Simulation summary

elemental ruthenium (space group P63/mmc), ordered Ta-for-Ru substitution (1 per 16 Ru sites), neutral Ru15Ta cell of symmetry P-6m2, in tension along [0001], other stresses relaxed; r²SCAN (remark: run without spin, though a magnetic state lies lower at the highest stress); transverse strain (along [2-1-10], at 1% tensile strain): -0.2 %; transverse strain (along [2-1-10], at 2.5% tensile strain): -0.6 %; transverse strain (along [2-1-10], at 5% tensile strain): -1.0 %; transverse strain (along [2-1-10], at 7.5% tensile strain): -1.4 %; transverse strain (along [2-1-10], at 8.8% tensile strain): -1.6 %; transverse strain (along [2-1-10], at 10% tensile strain): -1.8 %